Simulation summary

W(NtBu)2(NMe2)2 adsorbed on a free monolayer of MoS2, with one top S in 16 missing, coverage 0.72 per nm², intact by r²SCAN+rVV10 (remark: not checked against measurements; the gap nearly closes, so it's sensitive to the cell and method) → adsorbate binding energy Eb (more negative = stronger binding) -0.90 eV
F adatom on Al/Rh-terminated RhAl(110) at an initial Cl coverage of 3.0 nm⁻², slab area 1.01 × 10⁻¹⁴ cm² per cell by r²SCAN+rVV10//rev-vdW-DF2 (remark: the same calculation in rev-vdW-DF2 missed its lab check on clean surfaces) → adsorption energy ΔE_ads (exothermic negative) -4.82 eV, change in adsorption energy relative to the clean surface (positive = weaker binding) -0.26 eV
SiCl4* on Si-terminated IrSi(011) (b < a < c) at a preadsorbed Si coverage of 7.6 nm⁻², slab area 1.57 × 10⁻¹⁴ cm² per cell by r²SCAN+rVV10//rev-vdW-DF2 (remark: the same calculation in rev-vdW-DF2 missed its lab check on clean surfaces) → adsorption energy ΔE_ads (exothermic negative) -0.45 eV, change in adsorption energy relative to the clean surface (positive = weaker binding) 0.08 eV
Al(dmap)Cl2 adsorbed on Al-terminated NiAl(100), dmap: 1-dimethylamino-2-propoxide by optB88-vdW//rev-vdW-DF2 (remark: the same calculation in rev-vdW-DF2 missed its lab check) → adsorption energy ΔE_ads (exothermic negative) -2.69 eV, formation energy w.r.t. solid Al and CH4, H2O, NH3, HCl and H2 gases -2.56 eV
N2_ad on the CoAl(110) facet terminated by both Al and Co and already bearing Al(CH3) at a surface density of 5.5 nm⁻², slab area 0.91 × 10⁻¹⁴ cm² per cell by rev-vdW-DF2 (remark: this method missed its lab check on clean surfaces) → adsorption energy ΔE_ads (exothermic negative) -0.94 eV, change in adsorption energy relative to the clean surface (positive = weaker binding) 0.00 eV
BCl3 adsorbed on hydroxylated α-Al2O3(1-102), with 4.1 terminal OH and 4.1 bridging OH per nm², coverage 0.82 per nm², intact by ωB97M-V//r²SCAN+rVV10 (remark: not checked against measurements) → adsorbate binding energy Eb (more negative = stronger binding) -1.96 eV
PH3 on the bare TaC(100) surface, intact molecule, surface coverage 0.78 nm^-2 by r²SCAN+rVV10 (remark: this method missed its lab check) → adsorbate binding energy Eb (more negative = stronger binding) -1.04 eV
Al(C2H5)2(CH3O) on the Al-terminated (110) surface of D0₂₃ ZrAl3 by optB88-vdW//rev-vdW-DF2 (remark: the same calculation in rev-vdW-DF2 missed its lab check; some starts fell apart, so it may be short-lived) → adsorption energy ΔE_ads (exothermic negative) -2.09 eV, formation energy w.r.t. Al(s) + CH4(g) + H2O(g) + H2(g) 0.90 eV
CHCOH adsorbed on Al/Cu-terminated η2-CuAl(001) (axes b < c < a) by rev-vdW-DF2 (remark: this method missed its lab check) → adsorption energy ΔE_ads (exothermic negative) -2.61 eV, formation energy (gas-phase references: CH4, H2O, H2) 2.89 eV
XeF2 adsorbed on bare In0.5Ga0.5As(110), coverage 0.69 per nm², intact by ωB97M-V//r²SCAN+rVV10 (remark: the same calculation in r2SCAN+rVV10 missed its lab check; the alloy is an ordered stand-in; at best metastable, as a reacted form is lower in r2SCAN+rVV10) → adsorbate binding energy Eb (more negative = stronger binding) -0.63 eV
N2H4 adsorbed on bare monoclinic HfO2(001), coverage 0.95 per nm², intact by RPBE-D3//r²SCAN+rVV10 (remark: the surface is metastable, as it has a lower form) → adsorbate binding energy Eb (more negative = stronger binding) -1.66 eV
WCl6 adsorbate on a tetragonal WSi2(112) slab with Si termination and a pre-existing Cl adlayer of 6.4 atoms nm⁻², slab area 1.24 × 10⁻¹⁴ cm² per cell by r²SCAN+rVV10//rev-vdW-DF2 (remark: the same calculation in rev-vdW-DF2 missed its lab check on clean surfaces; the surface itself rearranges; it may split as it lands; a ligand has nearly left the adsorbed molecule; the layer has a lower arrangement that the search missed; may include a further rebuilding of the surface) → adsorption energy ΔE_ads (exothermic negative) -0.83 eV
Rh(acac)(cod) adsorbed on Rh(211), acac: acetylacetonate, cod: 1,5-cyclooctadiene by RPBE//rev-vdW-DF2 (remark: the same calculation in rev-vdW-DF2 missed its lab check) → adsorption energy ΔE_ads (exothermic negative) -0.16 eV
IrCp(CO)2 adsorbed on Ir(111) precovered with 7.4 O per nm², slab area 1.61 × 10⁻¹⁴ cm² per cell by rev-vdW-DF2 (remark: this method missed its lab check on clean surfaces) → adsorption energy ΔE_ads (exothermic negative) -2.33 eV
B2H6 on an isolated h-BN monolayer (no support), intact molecule, surface coverage 0.74 nm^-2 by r²SCAN+rVV10 (remark: not checked against measurements) → adsorbate binding energy Eb (more negative = stronger binding) -0.23 eV
RuCp2 adsorbed on fluorinated anatase TiO2(001), with 4.7 terminal F per nm², intact molecule, surface coverage 0.78 nm^-2 by rev-vdW-DF2//r²SCAN+rVV10 (remark: not checked against measurements; the real surface's reconstruction is left out) → adsorbate binding energy Eb (more negative = stronger binding) -0.60 eV
atomic I adsorbate on Si-terminated PtSi(011), indexed with b < a < c, with a preadsorbed F density of 5.1 per nm², slab area 1.58 × 10⁻¹⁴ cm² per cell by RPBE//rev-vdW-DF2 (remark: the same calculation in rev-vdW-DF2 missed its lab check on clean surfaces) → adsorption energy ΔE_ads (exothermic negative) -0.96 eV, change in adsorption energy relative to the clean surface (positive = weaker binding) 1.35 eV
α-cristobalite SiO2(101) with 4.9 F per nm² and adsorbed C2H6, intact molecule, surface coverage 0.61 nm^-2 by HSE06-D3//r²SCAN+rVV10 (remark: not checked against measurements) → adsorbate binding energy Eb (more negative = stronger binding) -0.24 eV
cyclo[C(CCH2)CHCHCHCH] adsorbed on Ni-terminated δ-Ni2Si(100) (axes b < a < c) precovered with 15.3 Si per nm², 1.05 nm² cell by RPBE//rev-vdW-DF2 (remark: the same calculation in rev-vdW-DF2 missed its lab check on clean surfaces; the surface itself rearranges) → adsorption energy ΔE_ads (exothermic negative) -0.90 eV, change in adsorption energy relative to the clean surface (positive = weaker binding) 0.46 eV
N atom adsorbed on bare TiC(100), 0.82 adsorbates per nm² by vdW-DF2 (remark: the same calculation in r2SCAN+rVV10 missed its lab check; a bond of the surface opens) → adsorbate binding energy Eb (more negative = stronger binding) -5.62 eV, energy of adsorption from half an isolated N2 molecule -0.50 eV
InMe3 adsorbed on β-Si3N4(10-10) with 4.5 NH2 and 4.5 NH per nm², coverage 0.76 per nm², intact by r²SCAN+rVV10 (remark: not checked against measurements) → adsorbate binding energy Eb (more negative = stronger binding) -1.27 eV
atomic I adsorbed on Si-terminated NbSi2(10-12) precovered with 16.3 F per nm², 1.53 nm² cell by optB88-vdW//rev-vdW-DF2 (remark: the same calculation in rev-vdW-DF2 missed its lab check on clean surfaces; the surface itself rearranges; the layer rearranges into a higher form than its reference, and a lower one may exist; the layer has a lower arrangement that the search missed; may include a further rebuilding of the surface) → adsorption energy ΔE_ads (exothermic negative) -1.64 eV, change in adsorption energy relative to the clean surface (positive = weaker binding) 1.13 eV
O2 on H-terminated Ge(111), all top-layer Ge dangling bonds capped by H, intact molecule, surface coverage 0.80 nm^-2 by ωB97M-V//r²SCAN+rVV10 (remark: not checked against measurements; at best metastable, as a reacted form is lower in r2SCAN+rVV10) → adsorbate binding energy Eb (more negative = stronger binding) -0.08 eV
SiMe3(NHSiMe3) adsorbed on GaN(0001), with NH2 on three in four of the top Ga atoms and NH3 on the rest, coverage 0.95 per nm², intact by rev-vdW-DF2//r²SCAN+rVV10 (remark: not checked against measurements; the slab has an unscreened polarization field) → adsorbate binding energy Eb (more negative = stronger binding) -0.52 eV